Computed values

compound; case; theory; remark; result
oxygen vacancy near the a-HfO2/a-InGaZnO4 interface; 0.1 Å into the amorphous InGaZnO4 from interface 2, total charge 0, reaction: the O vacancy + H2 → 2 H on its cations; r2SCAN; "one path at one site in one model; only H's modes are counted, with one too many at the saddle; not checked against measurements"; "zero-point correction to the forward barrier (with hydrogen) -0.060 eV; zero-point correction to the forward barrier (with deuterium) -0.043 eV; zero-point correction to the reverse barrier (with hydrogen) -0.030 eV; zero-point correction to the reverse barrier (with deuterium) -0.021 eV; zero-point correction to the reaction energy (with hydrogen) -0.030 eV; zero-point correction to the reaction energy (with deuterium) -0.021 eV"
the aqueous equilibrium [Co(H2O)6]³⁺ + C4H4O6²⁻ ⇌ [Co(C4H4O6)(H2O)4]⁺ + 2 H2O; ligand, in any protonation state: L-tartrate; LC-ωPBE-D3(BJ)/SMD//B3LYP-D4 with no outer waters; "the same calculation in ωB97M-V/SMD missed its lab check; the method's mean absolute error on like measurements is 8.8 log units"; log10 of the binding constant at 25 °C 28.3